First-principles data

bare Ta(110), surface Ta atom (bonded to 10 Ta, and to 2 Cl and W of the adsorbate; 0.2 Å above the adsorbate-free surface's top heavy atom) beside reacted WCl5 (split into ClW (on Ta) and 4 × Cl (on Ta)), coverage 0.81 per nm² by r2SCAN+rVV10 (remark: other products may be lower) => Ta-Ta bond length (min) 2.91 Å, upper end of the Ta–Ta bond-length range 3.45 Å, shortest Ta(surface)–Cl(adsorbate) bond length 2.60 Å, longest Ta–Cl bond length to the adsorbate 2.64 Å, Ta–W(ads) bond length 2.72 Å